First-principles data

We ran HSE06+D3(BJ) on monoclinic C2H12Ga2N2 in #14 (2 GPa) and found that its computed smallest direct gap is 5.915 eV.
When H4PbAsCl3 in R3 is calculated with GGA-PBEsol, the lowest optical phonon at the zone centre (negative if imaginary) is -113.8 cm⁻¹.
We ran r²SCAN on Hf4Ru5Zn in P4/mmm and found that its lattice constant a is 3.216 Å, its lattice constant c is 15.62 Å, its density is 13.20 g/cm³ and its mean distance to the nearest neighbour is 2.732 Å.
When monoclinic Hf2Zr2RuRh3 in #6 (Amm2-ordered, unlike-pair fraction 20%) is calculated with MACE-MPA-0 (machine-learned potential), the energy relative to the Amm2 order with 40% unlike pairs is 38.18 meV/atom.
We ran GW (G0W0@HSE06) on CsAuHgSe2 in Cmme and found that its computed smallest direct gap is 2.835 eV.
We ran MVS on chalcopyrite copper gallium diselenide (ε_biax = +1.6% in the (110) plane) and found that its computed smallest direct gap is 1.189 eV. In experiments on unstrained CuGaSe2 (chalcopyrite, I-42d), the band gap is 1.63 eV (298 K).
When Cd2Mg6S5Te3 in P3m1 is calculated with PET-MAD-S 1.6 (machine-learned potential), the shear modulus (Hill average) is 17.24 GPa, the Young's modulus (Hill average) is 46.19 GPa, the elastic constant C11 is 72.36 GPa, the elastic constant C12 is 38.04 GPa, the elastic constant C13 is 32.13 GPa and the elastic constant C33 is 82.11 GPa.
We ran r²SCAN on orthorhombic SnSiN2 in #46 (5 GPa) and found that its volume is 12.2 Å³ per atom.